DFT results

[r2SCAN+rVV10] clean tungsten (110) surface, MoCl5 adsorbed on a full inhibitor layer of acetylacetone (enol) (bound by Hacac → C5H7O2* + ½ H2; 2.7 per nm²), less one molecule per cell,, supercell area of 1.48 nm² (remark: not checked against measurements): molecular E_ads, negative for exothermic adsorption = -6.77 eV
[B2GP-PLYP-D3(BJ)//ωB97X-D3(BJ)] gas-phase ion-pair formation e⁻ + NiH(dmap) → Ni(dmap)⁺ + H⁻ + e⁻, dmap: 1-dimethylamino-2-propoxo (remark: not checked against measurements): thermochemical onset at 0 K = 8.68 eV
[r2SCAN-D4//ωB97X-D3(BJ)] gas-phase dissociative ionization e⁻ + ZrCpH → ZrH⁺ + Cp + 2 e⁻ (remark: not checked against measurements): thermochemical onset at 0 K = 11.26 eV
[LAK on r2SCAN geometries] amorphous 1:4:1 indium-gallium-zinc oxide, O vacancy (charge +1; the missing O was bonded to 1 In and 2 Ga; nearest metals In at 1.2 Å, Ga at 2.6 Å, Ga at 3.1 Å, Ga at 3.3 Å and Zn at 3.4 Å) (remark: not checked against measurements; a learned potential made the glass; this form is never the stable one in HSE06): standard deviation of the full EPR spectrum due to In, Ga and H hyperfine splittings = 871.0 mT, standard deviation σ of the entire In, Ga and H hyperfine pattern in ESR after removing the nucleus with the largest contribution = 6.5 mT, spin-density participation ratio normalised to a cell of about 170 atoms = 0.021
[rev-vdW-DF2] MoO2Cl2 adsorbed on the silicon-terminated (112) face of tetragonal MoSi2 already carrying 16.9 silicon adatoms per square nanometer, A = 1.24 nm² (remark: this method missed its lab check on clean surfaces; the surface itself rearranges; the layer rearranges into a lower form than its reference; an adsorbed state may be short-lived; the layer has a lower arrangement that the search missed): shift in adsorption energy vs. the clean surface (positive if weaker) = 0.67 eV
[rev-vdW-DF2 on r2SCAN+rVV10 geometries] low-density amorphous SiO2 network, one Ar atom, most favorable site in one cell, center to nearest glass atom 3.39 Å before insertion, shortest contact after insertion 3.40 Å for Ar–O (remark: not checked against measurements; the glass is a bond-switching model): insertion energy (from the gas phase, negative when bound) = -0.21 eV
[r2SCAN + one-dimensional multiphonon theory with HSE06 coupling] bixbyite In2O3 in Ia-3, cubic, In vacancy, In site with O coordination number 6 and average bond distance 2.19 Å, supercell moment 1 μB for charge 0, 0 μB for charge -1 (remark: one charge is never the lowest (negative U); a lower electronic state was found; the host also self-traps holes; from an extrapolated curve; other routes probably dominate; such values missed their lab check badly, and real capture can be far faster): hole capture cross-section σ_p at 300 K via direct multiphonon emission, defect charge q = -1 before capture = 4e-15 cm²
[r2SCAN + spin-orbit coupling + Boltzmann transport with a constant mean free path] hexagonal Ni2Ta9S6 in P-62m, hexagonal, at the r2SCAN equilibrium geometry (remark: not checked against measurements): three-axis-averaged transverse orbital Δρ/ρ(0) at Bℓ = 100 T nm (ℓ the mean free path) = 3.8 %, three-axis-averaged transverse orbital Δρ/ρ(0) at Bℓ = 1000 T nm (ℓ the mean free path) = 64 %, orbital LMR at B × MFP = 100 T nm (mean of three axes) = 1.6 %, orbital LMR at B × MFP = 1000 T nm (mean of three axes) = 16 %